Relaxed structures from a DFT study of these cases:
- HfCl4 adsorbed on a full inhibitor layer of hexafluoroacetylacetone (enol) (bound by Hhfac + OH* → C5HO2F6* + H2O; 2.5 per nm²) on amorphous HfO2 with 6.7 OH per nm²
- the reaction O-H* + HfCl4 → O-HfCl3* + HCl at a full inhibitor layer of hexafluoroacetylacetone (enol) (bound by Hhfac + OH* → C5HO2F6* + H2O; 2.5 per nm²) on amorphous HfO2 with 6.7 OH per nm²
- the reaction HfCl4 → HfCl3* + Cl* at a full inhibitor layer of hexafluoroacetylacetone (enol) (bound by Hhfac + OH* → C5HO2F6* + H2O; 2.5 per nm²) on amorphous HfO2 with 6.7 OH per nm²
- the reaction [C5HF6O2]* + HfCl4 → Cl* + [C5HF6O2]HfCl3* at a full inhibitor layer of hexafluoroacetylacetone (enol) (bound by Hhfac + OH* → C5HO2F6* + H2O; 2.5 per nm²) on amorphous HfO2 with 6.7 OH per nm²
- HfCl4 adsorbed on a full inhibitor layer of hexafluoroacetylacetone (enol) (bound by Hhfac + OH* → C5HO2F6* + H2O; 2.5 per nm²), less one molecule per cell, on amorphous HfO2 with 6.7 OH per nm²
- the reaction HfCl4 → HfCl3* + Cl* at a full inhibitor layer of hexafluoroacetylacetone (enol) (bound by Hhfac + OH* → C5HO2F6* + H2O; 2.5 per nm²), less one molecule per cell, on amorphous HfO2 with 6.7 OH per nm²
- the reaction O-H* + HfCl4 → O-HfCl3* + HCl at a full inhibitor layer of hexafluoroacetylacetone (enol) (bound by Hhfac + OH* → C5HO2F6* + H2O; 2.5 per nm²), less one molecule per cell, on amorphous HfO2 with 6.7 OH per nm²
- the reaction [C5HF6O2]* + HfCl4 → Cl* + [C5HF6O2]HfCl3* at a full inhibitor layer of hexafluoroacetylacetone (enol) (bound by Hhfac + OH* → C5HO2F6* + H2O; 2.5 per nm²), less one molecule per cell, on amorphous HfO2 with 6.7 OH per nm²

They can include metastable forms and reference structures, such as a clean host or a free molecule. Learned potentials proposed many of the starting structures, and made any amorphous part.

A slab (C10Cl4F12H14Hf29O65), relaxed in r2SCAN+rVV10 with the first 49 atoms held:
134
Lattice="11.0452 0 0 -0.3012 10.8186 0 0 0 30" pbc="T T F"
H 3.936 6.808 6
O 4.147 7.473 6.655
H 0.503 1.544 7.021
H 2.618 3.776 7.005
O 1.034 0.885 7.479
O 1.971 3.436 7.627
H 6.892 8.544 7.691
O 1.544 9.102 7.87
O 9.528 8.735 8.066
Hf 3.057 7.979 8.209
H 4.377 10.627 8.22
O 2.018 6.307 8.3
O 4.565 9.685 8.312
O 6.901 8.257 8.61
Hf -0.088 9.996 8.559
O 10.165 4.413 8.75
Hf 2.333 1.742 8.914
O 4.261 1.958 8.916
Hf 1.026 4.792 8.981
H 6.879 6.044 8.958
O 9.872 0.572 9.287
O 6.962 5.309 9.578
O 7.571 2.533 9.751
Hf 8.725 8.243 9.782
O 1.72 0.124 9.932
Hf 5.617 9.168 10.042
O 1.548 3.061 10.13
Hf 8.717 4.309 10.109
O 3.958 7.954 10.117
Hf 5.618 2.347 10.356
O 9.403 6.454 10.389
O 10.53 9.066 10.431
O 5.564 0.263 10.567
Hf 8.797 1.012 10.78
O 7.66 9.826 10.836
O 0.983 5.385 10.872
O 5.046 4.194 10.951
O 6.887 7.56 10.973
O 9.74 2.813 11.216
Hf 6.206 5.764 11.69
O 1.466 8.172 11.661
Hf 0.733 10.249 11.7
Hf -0.152 6.857 11.828
Hf 0.517 3.438 11.92
O 7.726 4.499 11.956
O 4.279 2.079 12.061
O 6.846 1.814 12.203
Hf 3.387 7.977 12.179
O 5.192 9.052 12.168
O 10.004 0.165 12.226
O 1.018 1.488 12.334
O 4.162 6.163 12.398
O 2.825 10.217 12.54
Hf 5.225 0.339 12.634
O 10.284 5.05 12.586
Hf 7.369 8.687 12.743
Hf 4.049 3.925 12.845
O 9.376 8.098 12.77
O 2.067 4.121 13.188
O 6.801 6.843 13.38
Hf 7.403 3.195 13.617
O 5.789 4.394 13.624
O 6.717 10.457 13.557
O 0.477 9.831 13.788
Hf 10.741 1.073 13.952
O 0.287 6.9 13.964
O -0.057 3.164 14.149
O 8.827 1.798 14.288
O 2.881 8.169 14.311
O 4.476 0.341 14.499
Hf 10.251 5.125 14.561
Hf 2.368 10.287 14.622
O 3.796 2.827 14.674
O 8.278 4.775 14.75
Hf 10.047 8.586 14.732
O 7.892 8.608 14.854
O 1.532 1.219 14.991
H 4.773 7.489 15.013
O 6.529 2.007 15.122
Hf 1.9 3.309 15.11
Hf 7.839 0.24 15.219
O 9.539 10.523 15.2
Hf 7.382 6.605 15.293
Hf 1.882 6.794 15.473
O 3.284 5.305 15.58
O 0.82 5.005 15.709
O 5.372 7.119 15.679
O 9.415 6.8 15.9
Hf 4.785 1.672 16.102
O 0.462 8.196 16.254
O 6.334 0.103 16.621
O 3.107 10.651 16.576
O 5.198 3.714 16.849
O 2.722 2.566 17.04
F 0.136 2.74 17.016
H 6.154 3.783 16.982
Hf 4.574 5.728 17.066
O 6.763 5.701 17.069
O 2.932 7.183 17.199
H 5.898 10.234 17.281
H 2.57 10.553 17.371
Cl 8.7 9.409 17.716
F 0.27 0.712 17.76
H 7.268 5.941 17.88
Hf 10.326 7.553 17.862
H 2.617 7.73 17.931
C 0.626 1.968 18.034
C 2.151 2.076 18.083
O 4.981 1.602 18.333
Cl 0.484 5.587 18.479
O 5.254 7.311 18.48
O 3.728 5.061 18.95
C 2.782 1.613 19.206
F 0.029 2.343 19.152
C 4.194 1.634 19.289
Cl 8.561 6.585 19.306
Cl 0.735 8.844 19.283
F 6.084 9.624 19.312
C 4.772 7.663 19.579
C 3.436 5.694 20.009
H 2.196 1.363 20.076
C 5.171 9.051 20.089
F 4.057 9.834 20.066
C 3.863 6.962 20.366
F 2.032 3.862 20.645
C 4.852 1.815 20.67
F 5.993 1.141 20.776
F 5.137 3.123 20.807
C 2.567 5 21.078
H 3.524 7.392 21.297
F 5.621 9.026 21.34
F 1.583 5.808 21.483
F 4.043 1.456 21.669
F 3.322 4.72 22.156

A slab (C10F12H14Hf28O65), relaxed in r2SCAN+rVV10 with the first 49 atoms held:
129
Lattice="11.0452 0 0 -0.3012 10.8186 0 0 0 30" pbc="T T F"
H 3.936 6.808 6
O 4.147 7.473 6.655
H 0.503 1.544 7.021
H 2.618 3.776 7.005
O 1.034 0.885 7.479
O 1.971 3.436 7.627
H 6.892 8.544 7.691
O 1.544 9.102 7.87
O 9.528 8.735 8.066
Hf 3.057 7.979 8.209
H 4.377 10.627 8.22
O 2.018 6.307 8.3
O 4.565 9.685 8.312
O 6.901 8.257 8.61
Hf -0.088 9.996 8.559
O 10.165 4.413 8.75
Hf 2.333 1.742 8.914
O 4.261 1.958 8.916
Hf 1.026 4.792 8.981
H 6.879 6.044 8.958
O 9.872 0.572 9.287
O 6.962 5.309 9.578
O 7.571 2.533 9.751
Hf 8.725 8.243 9.782
O 1.72 0.124 9.932
Hf 5.617 9.168 10.042
O 1.548 3.061 10.13
Hf 8.717 4.309 10.109
O 3.958 7.954 10.117
Hf 5.618 2.347 10.356
O 9.403 6.454 10.389
O 10.53 9.066 10.431
O 5.564 0.263 10.567
Hf 8.797 1.012 10.78
O 7.66 9.826 10.836
O 0.983 5.385 10.872
O 5.046 4.194 10.951
O 6.887 7.56 10.973
O 9.74 2.813 11.216
Hf 6.206 5.764 11.69
O 1.466 8.172 11.661
Hf 0.733 10.249 11.7
Hf -0.152 6.857 11.828
Hf 0.517 3.438 11.92
O 7.726 4.499 11.956
O 4.279 2.079 12.061
O 6.846 1.814 12.203
Hf 3.387 7.977 12.179
O 5.192 9.052 12.168
O 9.969 0.183 12.251
O 0.999 1.503 12.352
O 4.183 6.146 12.382
O 10.293 5.047 12.605
O 2.795 10.181 12.575
Hf 5.144 0.309 12.652
Hf 7.395 8.705 12.733
Hf 4.053 3.933 12.842
O 9.407 8.126 12.806
O 2.067 4.119 13.209
O 6.853 6.848 13.376
O 6.693 10.458 13.505
Hf 7.414 3.182 13.599
O 5.792 4.377 13.637
O 0.429 9.911 13.724
O 0.391 6.876 13.927
Hf 10.748 1.068 13.985
O -0.036 3.156 14.21
O 8.828 1.777 14.285
O 3.044 8.088 14.269
O 4.431 0.23 14.55
Hf 10.283 5.149 14.589
O 3.788 2.79 14.683
Hf 2.254 10.139 14.745
O 8.305 4.739 14.763
Hf 10.143 8.618 14.763
O 7.878 8.688 14.911
H 4.829 7.511 15.019
O 1.532 1.196 15.051
O 6.515 1.956 15.107
Hf 1.895 3.313 15.12
Hf 7.832 0.204 15.159
Hf 7.477 6.621 15.253
Hf 1.894 6.849 15.422
O 9.547 10.524 15.357
O 3.3 5.28 15.545
O 9.492 6.837 15.63
O 5.43 7.135 15.687
O 0.823 5.031 15.834
O 0.942 8.645 15.857
Hf 4.775 1.617 16.045
O 6.413 0.03 16.653
O 3.131 10.622 16.661
O 5.25 3.713 16.797
H 6.208 3.741 16.922
Hf 4.611 5.693 16.957
O 2.678 2.569 17.086
O 6.869 5.711 17.071
H 5.803 10.031 17.056
F 0.046 2.649 17.22
O 2.973 7.168 17.193
H 2.558 10.616 17.435
H 3.043 8.067 17.528
F 0.388 0.581 17.797
H 7.2 6.063 17.903
C 0.643 1.854 18.134
C 2.162 2.073 18.141
O 5.016 1.637 18.304
O 5.3 7.103 18.61
O 3.566 4.98 18.753
C 2.846 1.653 19.257
C 4.258 1.651 19.281
F 0.067 2.077 19.315
F 1.052 4.578 19.555
F 4.46 9.738 19.558
C 4.725 7.435 19.672
C 3.159 5.602 19.769
F 6.46 9.023 20.013
H 2.296 1.408 20.152
C 5.169 8.792 20.229
C 3.674 6.778 20.304
C 1.947 4.971 20.468
F 6.133 1.116 20.655
C 4.953 1.732 20.652
F 5.166 3.031 20.943
F 2.312 3.897 21.189
H 3.244 7.192 21.201
F 1.337 5.824 21.301
F 4.917 8.945 21.53
F 4.202 1.21 21.633

A slab (C10F12H14Hf28O65), relaxed in r2SCAN+rVV10 with the first 49 atoms held:
129
Lattice="11.0452 0 0 -0.3012 10.8186 0 0 0 30" pbc="T T F"
H 3.936 6.808 6
O 4.147 7.473 6.655
H 0.503 1.544 7.021
H 2.618 3.776 7.005
O 1.034 0.885 7.479
O 1.971 3.436 7.627
H 6.892 8.544 7.691
O 1.544 9.102 7.87
O 9.528 8.735 8.066
Hf 3.057 7.979 8.209
H 4.377 10.627 8.22
O 2.018 6.307 8.3
O 4.565 9.685 8.312
O 6.901 8.257 8.61
Hf -0.088 9.996 8.559
O 10.165 4.413 8.75
Hf 2.333 1.742 8.914
O 4.261 1.958 8.916
Hf 1.026 4.792 8.981
H 6.879 6.044 8.958
O 9.872 0.572 9.287
O 6.962 5.309 9.578
O 7.571 2.533 9.751
Hf 8.725 8.243 9.782
O 1.72 0.124 9.932
Hf 5.617 9.168 10.042
O 1.548 3.061 10.13
Hf 8.717 4.309 10.109
O 3.958 7.954 10.117
Hf 5.618 2.347 10.356
O 9.403 6.454 10.389
O 10.53 9.066 10.431
O 5.564 0.263 10.567
Hf 8.797 1.012 10.78
O 7.66 9.826 10.836
O 0.983 5.385 10.872
O 5.046 4.194 10.951
O 6.887 7.56 10.973
O 9.74 2.813 11.216
Hf 6.206 5.764 11.69
O 1.466 8.172 11.661
Hf 0.733 10.249 11.7
Hf -0.152 6.857 11.828
Hf 0.517 3.438 11.92
O 7.726 4.499 11.956
O 4.279 2.079 12.061
O 6.846 1.814 12.203
Hf 3.387 7.977 12.179
O 5.192 9.052 12.168
O 9.957 0.18 12.256
O 0.992 1.498 12.348
O 4.183 6.141 12.379
O 10.293 5.046 12.606
O 2.791 10.183 12.569
Hf 5.148 0.311 12.654
Hf 7.397 8.713 12.729
O 9.407 8.123 12.805
Hf 4.06 3.935 12.85
O 2.073 4.095 13.205
O 6.854 6.85 13.375
O 6.692 10.462 13.501
Hf 7.413 3.175 13.606
O 5.796 4.377 13.654
O 0.424 9.907 13.719
O 0.398 6.871 13.921
Hf 10.742 1.064 13.982
O -0.039 3.151 14.204
O 8.824 1.772 14.297
O 3.051 8.101 14.265
O 4.432 0.204 14.552
Hf 10.29 5.147 14.588
O 3.797 2.779 14.723
Hf 2.248 10.126 14.739
O 8.318 4.723 14.775
Hf 10.142 8.617 14.761
O 7.879 8.71 14.903
O 1.526 1.188 15.044
O 6.491 1.936 15.083
Hf 1.89 3.289 15.116
Hf 7.836 0.194 15.162
Hf 7.466 6.631 15.242
H 4.876 7.688 15.157
Hf 1.909 6.842 15.401
O 9.553 10.523 15.361
O 3.348 5.299 15.472
O 9.487 6.837 15.612
O 0.847 5.021 15.823
O 5.47 7.225 15.771
O 0.95 8.636 15.847
Hf 4.777 1.574 16.058
O 6.442 0.067 16.69
O 3.117 10.611 16.656
H 7.093 4.645 16.893
O 6.781 5.556 16.909
Hf 4.611 5.679 16.926
O 5.105 3.605 16.97
O 2.515 2.546 17.125
F 10.929 2.621 17.209
O 2.978 7.143 17.174
H 5.911 10.101 17.2
H 2.549 10.612 17.434
H 3.034 8.034 17.531
F 0.186 0.57 17.857
H 5.321 3.393 17.887
C 0.463 1.849 18.15
C 1.99 2.033 18.154
O 4.864 1.526 18.377
O 5.313 7.085 18.567
O 3.582 4.965 18.733
C 4.065 1.54 19.331
C 2.662 1.568 19.271
F 10.937 2.128 19.322
F 1.05 4.598 19.503
C 4.731 7.432 19.613
F 6.239 9.271 19.616
C 3.164 5.603 19.741
F 4.113 9.662 19.851
H 2.092 1.335 20.158
C 5.125 8.807 20.169
C 3.677 6.779 20.26
C 1.939 4.984 20.427
C 4.726 1.631 20.72
F 5.888 0.985 20.774
F 4.979 2.935 20.965
H 3.237 7.218 21.141
F 2.28 3.905 21.152
F 1.328 5.844 21.251
F 5.259 8.821 21.496
F 3.938 1.174 21.7

A slab (C10Cl4F12H14Hf29O65), relaxed in r2SCAN+rVV10 with the first 49 atoms held:
134
Lattice="11.0452 0 0 -0.3012 10.8186 0 0 0 30" pbc="T T F"
H 3.936 6.808 6
O 4.147 7.473 6.655
H 0.503 1.544 7.021
H 2.618 3.776 7.005
O 1.034 0.885 7.479
O 1.971 3.436 7.627
H 6.892 8.544 7.691
O 1.544 9.102 7.87
O 9.528 8.735 8.066
Hf 3.057 7.979 8.209
H 4.377 10.627 8.22
O 2.018 6.307 8.3
O 4.565 9.685 8.312
O 6.901 8.257 8.61
Hf -0.088 9.996 8.559
O 10.165 4.413 8.75
Hf 2.333 1.742 8.914
O 4.261 1.958 8.916
Hf 1.026 4.792 8.981
H 6.879 6.044 8.958
O 9.872 0.572 9.287
O 6.962 5.309 9.578
O 7.571 2.533 9.751
Hf 8.725 8.243 9.782
O 1.72 0.124 9.932
Hf 5.617 9.168 10.042
O 1.548 3.061 10.13
Hf 8.717 4.309 10.109
O 3.958 7.954 10.117
Hf 5.618 2.347 10.356
O 9.403 6.454 10.389
O 10.53 9.066 10.431
O 5.564 0.263 10.567
Hf 8.797 1.012 10.78
O 7.66 9.826 10.836
O 0.983 5.385 10.872
O 5.046 4.194 10.951
O 6.887 7.56 10.973
O 9.74 2.813 11.216
Hf 6.206 5.764 11.69
O 1.466 8.172 11.661
Hf 0.733 10.249 11.7
Hf -0.152 6.857 11.828
Hf 0.517 3.438 11.92
O 7.726 4.499 11.956
O 4.279 2.079 12.061
O 6.846 1.814 12.203
Hf 3.387 7.977 12.179
O 5.192 9.052 12.168
O 9.969 0.181 12.247
O 0.998 1.503 12.353
O 4.18 6.143 12.381
O 10.295 5.046 12.615
O 2.79 10.169 12.568
Hf 5.163 0.312 12.652
Hf 7.396 8.721 12.737
Hf 4.052 3.936 12.838
O 9.41 8.123 12.801
O 2.063 4.111 13.215
O 6.84 6.858 13.37
O 6.694 10.467 13.535
Hf 7.413 3.181 13.601
O 5.791 4.383 13.635
O 0.424 9.905 13.721
O 0.402 6.869 13.931
Hf 10.739 1.063 13.981
O -0.041 3.147 14.219
O 8.821 1.773 14.274
O 3.053 8.083 14.276
O 4.397 0.244 14.528
Hf 10.287 5.14 14.601
O 3.79 2.803 14.676
Hf 2.244 10.127 14.731
O 8.3 4.732 14.776
Hf 10.134 8.616 14.763
O 7.887 8.686 14.89
O 1.533 1.193 15.049
H 4.826 7.548 15.041
O 6.499 1.96 15.104
Hf 1.892 3.291 15.116
Hf 7.841 0.219 15.207
Hf 7.476 6.624 15.232
O 9.554 10.521 15.347
Hf 1.892 6.854 15.43
O 3.33 5.292 15.548
O 9.487 6.829 15.602
O 5.438 7.181 15.708
O 0.85 5.022 15.827
O 0.946 8.635 15.86
Hf 4.761 1.603 16.02
O 5.975 10.753 16.557
O 3.118 10.576 16.653
O 5.292 3.736 16.803
H 6.258 3.728 16.845
H 5.593 9.897 16.778
Hf 4.631 5.704 16.929
O 2.763 2.526 17.084
O 6.894 5.813 17.114
O 3.011 7.171 17.207
F 0.153 2.602 17.261
H 2.519 10.555 17.405
H 3.077 8.082 17.511
F 0.532 0.513 17.753
Cl 8.377 1.731 17.779
H 7.215 1.272 18.134
C 0.758 1.776 18.145
C 2.271 2.026 18.149
O 5.128 1.614 18.279
Cl 8.333 8.689 18.328
Cl 9.734 5.359 18.59
Hf 7.686 6.47 18.745
O 5.419 7.075 18.747
O 3.63 4.979 18.775
F 4.969 9.737 19.246
C 2.976 1.632 19.265
C 4.384 1.637 19.273
F 0.183 1.936 19.331
C 4.693 7.484 19.721
F 1.271 4.239 19.77
C 3.204 5.583 19.781
H 2.438 1.401 20.171
C 3.608 6.84 20.257
C 5.077 8.858 20.266
F 6.253 1.069 20.639
C 5.103 1.749 20.629
C 2.124 4.846 20.591
F 6.33 8.888 20.715
F 5.391 3.043 20.838
Cl 7.089 5.685 20.891
H 3.092 7.277 21.095
F 4.27 9.273 21.246
F 2.695 3.915 21.375
F 1.432 5.675 21.378
F 4.348 1.319 21.645

A slab (C10Cl3F12H13Hf29O65), relaxed in r2SCAN+rVV10 with the first 49 atoms held:
132
Lattice="11.0452 0 0 -0.3012 10.8186 0 0 0 30" pbc="T T F"
H 3.936 6.808 6
O 4.147 7.473 6.655
H 0.503 1.544 7.021
H 2.618 3.776 7.005
O 1.034 0.885 7.479
O 1.971 3.436 7.627
H 6.892 8.544 7.691
O 1.544 9.102 7.87
O 9.528 8.735 8.066
Hf 3.057 7.979 8.209
H 4.377 10.627 8.22
O 2.018 6.307 8.3
O 4.565 9.685 8.312
O 6.901 8.257 8.61
Hf -0.088 9.996 8.559
O 10.165 4.413 8.75
Hf 2.333 1.742 8.914
O 4.261 1.958 8.916
Hf 1.026 4.792 8.981
H 6.879 6.044 8.958
O 9.872 0.572 9.287
O 6.962 5.309 9.578
O 7.571 2.533 9.751
Hf 8.725 8.243 9.782
O 1.72 0.124 9.932
Hf 5.617 9.168 10.042
O 1.548 3.061 10.13
Hf 8.717 4.309 10.109
O 3.958 7.954 10.117
Hf 5.618 2.347 10.356
O 9.403 6.454 10.389
O 10.53 9.066 10.431
O 5.564 0.263 10.567
Hf 8.797 1.012 10.78
O 7.66 9.826 10.836
O 0.983 5.385 10.872
O 5.046 4.194 10.951
O 6.887 7.56 10.973
O 9.74 2.813 11.216
Hf 6.206 5.764 11.69
O 1.466 8.172 11.661
Hf 0.733 10.249 11.7
Hf -0.152 6.857 11.828
Hf 0.517 3.438 11.92
O 7.726 4.499 11.956
O 4.279 2.079 12.061
O 6.846 1.814 12.203
Hf 3.387 7.977 12.179
O 5.192 9.052 12.168
O 9.964 0.181 12.253
O 0.996 1.5 12.349
O 4.181 6.145 12.382
O 10.294 5.048 12.614
O 2.796 10.179 12.578
Hf 5.148 0.311 12.655
Hf 7.398 8.714 12.729
Hf 4.055 3.933 12.842
O 9.412 8.125 12.799
O 2.069 4.11 13.21
O 6.847 6.854 13.37
O 6.689 10.463 13.507
Hf 7.412 3.179 13.601
O 5.793 4.385 13.637
O 0.429 9.908 13.723
O 0.399 6.873 13.93
Hf 10.746 1.065 13.983
O -0.037 3.15 14.209
O 8.826 1.775 14.29
O 3.051 8.084 14.274
O 4.432 0.229 14.555
Hf 10.284 5.144 14.599
O 3.793 2.796 14.693
Hf 2.255 10.139 14.744
O 8.297 4.734 14.781
Hf 10.138 8.62 14.761
O 7.882 8.695 14.882
O 1.537 1.191 15.041
H 4.827 7.561 15.044
O 6.5 1.956 15.083
Hf 1.892 3.296 15.118
Hf 7.838 0.2 15.165
Hf 7.472 6.624 15.234
Hf 1.89 6.858 15.426
O 9.551 10.525 15.354
O 3.32 5.287 15.543
O 9.483 6.836 15.598
O 5.435 7.167 15.698
O 0.843 5.027 15.825
O 0.948 8.642 15.859
Hf 4.779 1.612 16.05
O 6.434 0.086 16.668
O 3.127 10.615 16.661
O 5.283 3.733 16.802
H 6.246 3.733 16.88
Hf 4.619 5.705 16.925
O 2.669 2.562 17.09
O 6.879 5.809 17.118
F 0.036 2.559 17.162
O 3.015 7.183 17.196
H 5.958 10.167 17.259
H 2.547 10.612 17.43
H 3.105 8.099 17.478
F 0.429 0.497 17.735
C 0.632 1.775 18.087
C 2.145 2.037 18.128
O 4.996 1.651 18.311
Cl 8.298 8.692 18.322
Cl 9.693 5.36 18.594
O 3.592 4.979 18.76
Hf 7.647 6.472 18.757
O 5.393 7.066 18.751
F 4.908 9.728 19.219
C 2.824 1.623 19.252
C 4.235 1.651 19.288
F 0.019 1.97 19.251
F 1.219 4.245 19.718
C 4.655 7.479 19.717
C 3.156 5.584 19.76
H 2.267 1.369 20.141
C 3.565 6.837 20.243
C 5.028 8.859 20.251
C 2.051 4.861 20.552
F 6.055 1.043 20.708
C 4.93 1.755 20.659
F 6.283 8.905 20.692
F 5.25 3.043 20.866
Cl 7.05 5.679 20.9
H 3.039 7.28 21.072
F 4.221 9.277 21.226
F 1.342 5.707 21.305
F 2.595 3.942 21.366
F 4.135 1.358 21.662

A slab (C10Cl4F12H14Hf29O65), relaxed in r2SCAN+rVV10 with the first 49 atoms held:
134
Lattice="11.0452 0 0 -0.3012 10.8186 0 0 0 30" pbc="T T F"
H 3.936 6.808 6
O 4.147 7.473 6.655
H 0.503 1.544 7.021
H 2.618 3.776 7.005
O 1.034 0.885 7.479
O 1.971 3.436 7.627
H 6.892 8.544 7.691
O 1.544 9.102 7.87
O 9.528 8.735 8.066
Hf 3.057 7.979 8.209
H 4.377 10.627 8.22
O 2.018 6.307 8.3
O 4.565 9.685 8.312
O 6.901 8.257 8.61
Hf -0.088 9.996 8.559
O 10.165 4.413 8.75
Hf 2.333 1.742 8.914
O 4.261 1.958 8.916
Hf 1.026 4.792 8.981
H 6.879 6.044 8.958
O 9.872 0.572 9.287
O 6.962 5.309 9.578
O 7.571 2.533 9.751
Hf 8.725 8.243 9.782
O 1.72 0.124 9.932
Hf 5.617 9.168 10.042
O 1.548 3.061 10.13
Hf 8.717 4.309 10.109
O 3.958 7.954 10.117
Hf 5.618 2.347 10.356
O 9.403 6.454 10.389
O 10.53 9.066 10.431
O 5.564 0.263 10.567
Hf 8.797 1.012 10.78
O 7.66 9.826 10.836
O 0.983 5.385 10.872
O 5.046 4.194 10.951
O 6.887 7.56 10.973
O 9.74 2.813 11.216
Hf 6.206 5.764 11.69
O 1.466 8.172 11.661
Hf 0.733 10.249 11.7
Hf -0.152 6.857 11.828
Hf 0.517 3.438 11.92
O 7.726 4.499 11.956
O 4.279 2.079 12.061
O 6.846 1.814 12.203
Hf 3.387 7.977 12.179
O 5.192 9.052 12.168
O 10.01 0.158 12.228
O 1.004 1.497 12.358
O 4.139 6.154 12.396
O 2.795 10.2 12.521
O 10.289 5.035 12.595
Hf 5.291 0.345 12.653
O 9.384 8.096 12.764
Hf 7.351 8.725 12.768
Hf 4.036 3.917 12.855
O 2.043 4.133 13.237
O 6.76 6.865 13.369
Hf 7.394 3.2 13.601
O 5.776 4.414 13.621
O 6.735 10.459 13.619
O 0.456 9.822 13.792
Hf 10.724 1.056 13.973
O 0.327 6.86 13.951
O 8.832 1.824 14.204
O -0.04 3.158 14.225
O 2.918 8.171 14.308
O 4.425 0.341 14.46
Hf 10.268 5.078 14.575
Hf 2.351 10.279 14.593
O 3.771 2.803 14.678
O 8.29 4.762 14.731
Hf 10.038 8.575 14.687
O 7.929 8.53 14.868
O 1.525 1.213 15.004
O 6.453 2.013 15.036
H 4.79 7.515 15.09
Hf 1.901 3.292 15.16
Hf 7.371 6.58 15.244
O 9.515 10.486 15.244
Hf 7.858 0.413 15.364
Hf 1.94 6.746 15.395
O 3.297 5.225 15.553
O 5.378 7.066 15.715
O 9.443 6.752 15.804
O 0.786 5.047 15.869
Hf 4.764 1.601 16.08
O 0.502 8.111 16.252
O 5.838 10.714 16.427
O 3.041 10.593 16.56
O 5.236 3.631 16.881
H 6.199 3.604 16.958
Hf 4.604 5.627 17.044
O 2.795 2.5 17.076
F 0.252 2.685 17.136
O 6.794 5.698 17.052
O 2.902 7.035 17.189
H 5.861 10.361 17.322
H 2.432 10.567 17.305
Cl 8.431 1.631 17.449
H 7.44 5.285 17.643
Hf 10.367 7.246 17.645
F 0.481 0.607 17.766
H 2.634 7.638 17.894
C 0.749 1.878 18.11
Cl 8.7 8.8 18.086
C 2.266 2.051 18.16
O 5.069 1.458 18.302
Cl 9.655 5.129 18.487
O 5.223 7.198 18.507
O 3.691 4.964 18.88
F 0.132 2.146 19.243
C 4.347 1.585 19.3
C 2.934 1.659 19.289
F 6.01 9.505 19.316
Cl 0.822 7.842 19.422
C 4.778 7.504 19.632
F 1.332 4.424 20.048
C 3.392 5.559 19.962
H 2.375 1.465 20.193
C 5.176 8.893 20.153
F 4.06 9.656 20.257
C 3.899 6.76 20.421
C 5.098 1.742 20.637
F 6.206 1.013 20.679
F 5.453 3.036 20.752
C 2.335 4.849 20.821
F 2.865 3.778 21.437
H 3.554 7.162 21.361
F 5.742 8.834 21.359
F 4.334 1.422 21.687
F 1.832 5.645 21.766
